Computed values

Formula	Space group	Case	Theory	Remark	Result
AgYNa2I6	R3	neutral iodine-site vacancy (V_{I}) (4-fold site), 30-atom cell	vdW-DF2	-	total spin magnetic moment of the cell 1 μ_B; highest spin magnetic moment among all atomic sites 0.205 μ_B
Cd3Mg2Te5	C2	(100) surface, 5.1 Å film	HSE03	-	ionization potential 6.02 eV
ζ-Ti4N3	-	(11-20) surface, 4.5 Å film	r2SCAN	-	specific surface energy 2.81 J/m^2
SrPtGa	P-6m2	Cd substituting for Ga, 1 in 8	r2SCAN	-	density of states N(E) averaged over approximately EF ± 0.4 eV 0.547 states/eV per atom
Ca2SiO4	C2/c	(001) surface, 11.9 Å film	HISS	-	ionization potential 8.27 eV
Mo2Sb3	C2/m	substitutional bismuth impurity at the antimony site (Bi_{Sb}) (site 3 of 3), 1 in 18	PBEsol	doubtful: the average over energy may be far from the value at the Fermi level itself, and can even change the other way	density of states N(E) averaged over approximately EF ± 0.4 eV 0.490 states/eV per atom
BiBa2	I4/mmm	neutral barium-site vacancy (V_{Ba}) (8-fold site), 30-atom cell	r2SCAN	-	density of states N(E) averaged over approximately EF ± 0.4 eV 0.441 states/eV per atom
ZrHf2S4Se2	P-3m1	neutral zirconium self-interstitial (Zr_{i}), 36-atom cell, from the pure elements	r2SCAN	doubtful: it includes the strain energy of another functional's geometry	E_f -1.66 eV
In6GaAs2Sb5	Cm	neutral Sb-on-As antisite (next to 1 Ga and 3 In), 42-atom cell, from the pure elements	PET-OMAD-S+D3(BJ) (machine-learned potential)	-	E_f 0.23 eV
AlZnCa	Imm2	(100) surface, 6.8 Å film	r2SCAN	-	density of states N(E) averaged over approximately EF ± 0.2 eV 0.637 states/eV per atom
La2Si2O7	C2/m	-	r2SCAN	-	CBM effective mass 0.67 mₑ
PdNiSi	P-62m	-	LDA	-	density of states N(E) averaged over approximately EF ± 0.4 eV 0.339 states/eV per atom